Computed values

a-In-Ga-Zn-O (In:Ga:Zn = 1:3:6) containing an H_i defect, charge state -1, OH group bound to Ga (1.87 Å) and Zn (2.08 Å) through O, H···O distance to the next O 1.78 Å / r2SCAN (remark: a learned potential made the glass; this method's wavenumbers just missed their lab check) / harmonic O–H stretch wavenumber 3223 cm^-1 / O–H distance 0.990 angstrom / Bader charge on H 0.62 e
a-In-Ga-Zn-O (In:Ga:Zn = 2:3:1) containing an H_i defect, q = +1, O–H group with O–In = 2.19, 2.20, 2.32 Å and H···O = 1.63 Å to the next O / r2SCAN (remark: a learned potential made the glass; this method's wavenumbers just missed their lab check) / harmonic O–H stretch wavenumber 2899 cm^-1 / O–H distance 1.005 angstrom
interstitial H in amorphous In-Ga-Zn oxide (In:Ga:Zn = 2:2:1), charge +1, as a hydroxyl whose O is bonded to Ga at 1.82 Å, In at 2.13 Å, with the next O 1.49 Å from H / r2SCAN (remark: a learned potential made the glass; this method's wavenumbers just missed their lab check) / harmonic O–H stretch wavenumber 2751 cm^-1 / O–H distance 1.010 angstrom / Bader charge on H 0.62 e
H_i defect in amorphous In-Ga oxide, cation ratio In:Ga = 3:1, charge state +1, OH group bound to Ga (2.00 Å) and In (2.14 Å) through O, H···O distance to the next O 1.89 Å / r2SCAN (remark: a learned potential made the glass; this method's wavenumbers just missed their lab check) / harmonic O–H stretch wavenumber 3468 cm^-1 / O–H distance 0.979 angstrom / Bader charge on H 0.60 e